| formula | symmetry | case | functional | magnetic moment [μB per atom] |
|---|---|---|---|---|
| RhNiCu | I4mm | +2% biaxial strain in the (001) plane, other dimensions held | DFT-PBE | 0.48 |